Q: What does DFT-r2SCAN give for triclinic Ba4Ce3O11 in P-1, triclinic?
A: The self-trapping energy for holes is 0.75 eV and the separation between the STH level and the top of the valence band is 1.72 eV.